crystal, case, method, remark, result
O vacancy with 2 N in place of 2 O beside it near the interface of amorphous Al2O3 on β-Ga2O3(-201), "1.1 Å deep, β-Ga₂O₃ side of interface 1", DFT-HSE06, one site in one model; involves a charge at which two N have bonded as N2 or its anion; the defect moves or rebonds away from this site; includes a wider rearrangement of the stack; this method missed its lab check, Fermi-level position of the +6/+4 charge-state crossover above the β-Ga₂O₃ VBM 1.80 eV
H_i near the interface between amorphous SiO₂ and β-Ga₂O₃(010), "amorphous SiO₂ layer, 1.6 Å away from interface 2, bonded to 1 oxygen when the charge is +1 and to 1 gallium when it is -1", DFT-r2SCAN, "one site in one model; one charge is only metastable; the H stays a proton, with its electrons on the stack's own atoms; the same calculation in HSE06 missed its lab check", Fermi-level position of the +1/0 charge-state crossover above the β-Ga₂O₃ VBM 3.42 eV